[HISS] ZrPdLi (Fmm2): average volume per atom = 17.1 Å³ per atom
[DFT (PBEsol)] Cs3Ag3P2 (R-3m, No. 166): m_h* (harmonic average over directions) = 1.028 m_0, Hill-averaged shear modulus G_H = 8.43 GPa, E_Hill = 22.60 GPa, c11 = 35.83 GPa, c12 = 12.13 GPa